First-principles data

Task: estimate the r²SCAN+rVV10//rev-vdW-DF2 result for the reaction CH3C(C)CH2* → CH3C(C)CH* + H* on Ru(0001) (remark: the same calculation in rev-vdW-DF2 missed its lab check).
Answer: activation barrier from the adsorbed reactant 0.34 eV

Task: estimate the r²SCAN+rVV10//rev-vdW-DF2 result for the decomposition of chemisorbed or physisorbed CH$_{3}$N(CH$_{2}$)CH$_{2}$ to surface-bound CH$_{3}$N(CH)CH$_{2}$ and H on Al/Rh-terminated RhAl(110) (remark: the same calculation in rev-vdW-DF2 missed its lab check).
Answer: activation barrier from the adsorbed reactant 0.84 eV

Task: estimate the RPBE//rev-vdW-DF2 result for CH$_{2}$C(a) → CHC(a) + H(a) on the Si-terminated (10$\bar{1}$2) face of NbSi$_{2}$.
Answer: activation barrier from the adsorbed reactant 0.77 eV

Q: What does optB88-vdW//rev-vdW-DF2 give for the cleavage of adsorbed SiH$_{2}$OC(CF$_{3}$)(CHC(CF$_{3}$)(O)) into surface-bound hexafluoroacetylacetonate and SiH$_{2}$ on the (211) face of rhodium (hfac: hexafluoroacetylacetonate) (remark: the same calculation in rev-vdW-DF2 missed its lab check; further bonds break past the saddle)?
A: The activation barrier from the adsorbed reactant is 0.13 eV.

Q: What does RPBE//rev-vdW-DF2 give for the reaction CH3CH2OH* → CH2CH2OH* + H* on Cu(111) (remark: the reactant is unbound in this method, so this means little)?
A: The activation barrier from the adsorbed reactant is 1.75 eV.

Q: What does rev-vdW-DF2 give for the reaction Ni(CH3NC(CH3)NCH2)(Me-amd)* → Ni(Me-amd)* + CH3NC(CH3)NCH2* on Ni-terminated δ-Ni2Si(100) (axes b < a < c) (Me-amd: N,N'-dimethylacetamidinate) (remark: this method missed its lab check)?
A: The activation barrier from the adsorbed reactant is 0.32 eV.

Task: estimate the RPBE//rev-vdW-DF2 result for *MoO$_{2}$I$_{2}$ → *MoO$_{2}$I + *I over Mo(321) (remark: it probably has a faster way to split).
Answer: activation barrier from the adsorbed reactant 0.15 eV and energy of the transition state relative to the gas-phase reactant -4.66 eV

Task: estimate the RPBE//rev-vdW-DF2 result for AlH$_{3}$Cl(a) → AlH$_{3}$(a) + Cl(a) on the Al-terminated (110) face of Al$_{3}$Ti.
Answer: activation barrier from the adsorbed reactant 0.34 eV

Q: What does rev-vdW-DF2 give for the reaction SiH3SiH2SiH2* → SiH3SiH2* + SiH2* on Si-terminated TiSi(210) (axes b < c < a) (remark: this method missed its lab check; an adsorbate has partly split)?
A: The activation barrier from the adsorbed reactant is 0.73 eV.

Task: estimate the RPBE//rev-vdW-DF2 result for the reaction Ir(PF3)2* → Ir(PF3)* + PF3* on Ir(111) (remark: the saddle has no imaginary mode on a rigid slab).
Answer: activation barrier from the adsorbed reactant 0.65 eV

Task: estimate the r²SCAN+rVV10//rev-vdW-DF2 result for the reaction CHC* → CH* + C* on Si-terminated tetragonal WSi2(112) (remark: the same calculation in rev-vdW-DF2 missed its lab check; a much lower path may exist).
Answer: activation barrier from the adsorbed reactant 2.23 eV

Task: estimate the RPBE//rev-vdW-DF2 result for the reaction HBr* → Br* + H* on Si-terminated C54-TiSi2(111) precovered with 8.8 Br per nm² (simulation cell of 1.36 nm² in the surface plane) (remark: the surface itself rearranges; an adsorbed state may be short-lived; the layer has a lower arrangement that the search missed; the layer rearranges into a higher form than its reference, and a lower one may exist; the search may have missed a lower arrangement of the layer; may include a further rebuilding of the surface; the layer is metastable).
Answer: activation barrier from the adsorbed reactant 1.25 eV

Task: estimate the RPBE//rev-vdW-DF2 result for the reaction Al(CH3CH(CH2)CH3)(N(CH3)2)* → Al(CH3CH(CH2)CH3)* + N(CH3)2* on Al/Sc-terminated Al3Sc(111).
Answer: activation barrier from the adsorbed reactant 0.64 eV

Q: What does optB88-vdW//rev-vdW-DF2 give for Mo(NH$_{2}$)Br$_{3}$* → Mo(NH$_{2}$)Br$_{2}$* + Br* on the Mo/N-terminated β-Mo$_{2}$N(001) surface (remark: the same calculation in rev-vdW-DF2 missed its lab check)?
A: The activation barrier from the adsorbed reactant is 0.36 eV.

Task: estimate the RPBE//rev-vdW-DF2 result for the reaction SiCl3F* → SiCl3* + F* on Si-terminated tetragonal MoSi2(112) (remark: the reactant is unbound in this method, so this means little).
Answer: activation barrier from the adsorbed reactant 1.36 eV

Q: What does optB88-vdW//rev-vdW-DF2 give for CH$_{3}$CHO(a) → CH$_{3}$CO(a) + H(a) on the Si-terminated (111) face of CoSi$_{2}$ (remark: the same calculation in rev-vdW-DF2 missed its lab check)?
A: The activation barrier from the adsorbed reactant is 0.76 eV and the energy of the transition state relative to the gas-phase reactant is -0.33 eV.

Task: estimate the optB88-vdW//rev-vdW-DF2 result for the reaction CH3C* → CH3* + C* on Pt(111) (remark: the same calculation in rev-vdW-DF2 missed its lab check).
Answer: activation barrier from the adsorbed reactant 1.88 eV

Q: What does rev-vdW-DF2 give for RhF$_{6}$(ads) → RhF$_{5}$(ads) + F(ads) on Si-terminated RhSi(011) (MnP type, axes b < a < c) (remark: this method missed its lab check; it probably has a faster way to split)?
A: The activation barrier from the adsorbed reactant is 0.21 eV and the energy of the transition state relative to the gas-phase reactant is -6.07 eV.

Q: What does optB88-vdW//rev-vdW-DF2 give for AlH$_{3}$(N(CH$_{3}$)$_{3}$)* → AlH$_{2}$(N(CH$_{3}$)$_{3}$)* + H* on Al-terminated Al$_{3}$Ta(110) (remark: the same calculation in rev-vdW-DF2 missed its lab check; the saddle is mainly another motion than the bond's breaking; the top lies below the separated reactants or products)?
A: The activation barrier from the adsorbed reactant is 0.13 eV and the energy of the transition state relative to the gas-phase reactant is -1.40 eV.

Task: estimate the RPBE//rev-vdW-DF2 result for CH$_{3}$N_ad → CH$_{2}$N_ad + H_ad on Al-terminated γ-TiAl (110).
Answer: activation barrier from the adsorbed reactant 1.03 eV

Q: What does RPBE//rev-vdW-DF2 give for AlH(CH$_{3}$)$_{2}$* → AlH(CH$_{3}$)* + CH$_{3}$* on Al-terminated RuAl(100) (remark: the saddle has no imaginary mode on a rigid slab)?
A: The activation barrier from the adsorbed reactant is 0.69 eV and the energy of the transition state relative to the gas-phase reactant is -0.59 eV.

Task: estimate the RPBE//rev-vdW-DF2 result for the reaction CHCHC* → C2H2* + C* on Ni/Si-terminated NiSi(010) (axes b < a < c) (remark: the barrier may be too low, as DFT didn't follow the whole path).
Answer: activation barrier from the adsorbed reactant 1.32 eV

Task: estimate the r²SCAN+rVV10//rev-vdW-DF2 result for the decomposition of chemisorbed or physisorbed CoCl$_{2}$ to surface-bound CoCl and Cl on Co/Si-terminated CoSi(100) (remark: the same calculation in rev-vdW-DF2 missed its lab check; the energy of spin polarization is rev-vdW-DF2's; the slab's lower magnetic state isn't used).
Answer: activation barrier from the adsorbed reactant 0.76 eV and energy of the transition state relative to the gas-phase reactant -2.68 eV

Task: estimate the optB88-vdW//rev-vdW-DF2 result for AlH$_{3}$(N(CH$_{3}$)$_{3}$)* decomposition to AlH$_{3}$* and N(CH$_{3}$)$_{3}$* over W(110) (remark: the same calculation in rev-vdW-DF2 missed its lab check; the barrier may be too low, as DFT didn't follow the whole path; it probably has a faster way to split).
Answer: activation barrier from the adsorbed reactant 1.43 eV and energy of the transition state relative to the gas-phase reactant -2.25 eV